Q: What does PBEsol on HSE06 geometries give for Au on Zr's site in monoclinic ZrO2 (P21/c) (charge -2, spin 1/2, about C1 symmetry, nucleus: Zr with 7 O at 2.07 to 2.30 Å, 3.05 Å from the atom with the most spin) (remark: hardly checked against measurements for such a metal; the isotropic part is numerically unsure by about 3 MHz; the isotropic part lacks core polarization)?
A: The ⁹¹Zr isotropic hyperfine coupling constant is 3.51 MHz.